formula  system  theory  remark  result
thermal ALD of Mo on Mo(110) from MoCl5, then H2O  doses: 10 Pa for 2 s then 100 Pa for 10 s, with 5 s purges  a mean-field microkinetic model on optB88-vdW//rev-vdW-DF2 (worse than guessing on published processes)  this model missed its lab check; saturation is unsure, as dense layers rebuild the surface; no growth of Mo, with solid MoCl2 favoured; that may be false, as this functional puts deposition too far uphill  net per-cycle Mo growth at 100 °C 0.00 atoms/nm²; net per-cycle Mo growth at 200 °C 0.00 atoms/nm²
thermal ALD of MoSi2 on Si-terminated tetragonal MoSi2(112) from MoH2Cp2, then SiH4, then H2  doses: 10 Pa for 2 s then 100 Pa for 10 s then 100 Pa for 10 s, with 5 s purges  a mean-field microkinetic model on r2SCAN+rVV10//rev-vdW-DF2 (worse than guessing on published processes)  this model missed its lab check; growth from the precursor alone may be false; the model has no sink for the precursor's carbon, so any that stays limits growth; saturation is unsure, as dense layers rebuild the surface; no growth of MoSi2; that may be false, as this functional puts deposition too far uphill  net per-cycle Mo growth at 100 °C 0.00 atoms/nm²; net per-cycle Si growth at 100 °C 0.00 atoms/nm²
thermal ALD of Mo3Si on Si-terminated Mo3Si(110) from Mo((CH3)3CN)2(N(CH3)2)2, then SiH3Cl  doses: 10 Pa for 2 s then 100 Pa for 10 s, with 5 s purges  a mean-field microkinetic model on r2SCAN+rVV10//rev-vdW-DF2 (worse than guessing on published processes)  this model missed its lab check; growth from the precursor alone may be false; the model has no sink for the precursor's carbon, so any that stays limits growth; some by-products' volatility is assumed; saturation is unsure, as dense layers rebuild the surface; no growth of Mo3Si, with solid Si3N4 favoured; that may be false, as this functional puts deposition too far uphill; not yet steady  net per-cycle Mo growth at 100 °C 0.0079 atoms/nm²; net per-cycle Si growth at 100 °C 0.016 atoms/nm²; net per-cycle Mo growth at 300 °C 0.024 atoms/nm²; net per-cycle Si growth at 300 °C 0.048 atoms/nm²